First-principles data

Au$_{6}$TaNbS$_{8}$ (P$\bar{4}$m2) by DFT (PBEsol) (remark: doubtful) -> one-third of the trace of the high-frequency dielectric tensor 7.634, mean long-wavelength refractive index 2.763